DFT results

We ran r2SCAN meta-GGA on an As substitutional on O (AsO) in baddeleyite-type hafnium(IV) oxide (O site surrounded by 3 Hf atoms averaging 2.08 Å away, m_tot(q = +7) = 0 μB, m_tot(q = +6) = 1 μB) (remark: it has rearranged away from the named sites; one charge is never the lowest (negative U); an unsure charge correction; such energies were too low in their lab check) and found that its vertical emission energy if radiative (electron capture at charge +7) is 1.19 eV.